rhombohedral AgGaSbCl (No. 160) / DFT (PBE) / calculated direct gap E<sub>g</sub>,dir: 0.375 eV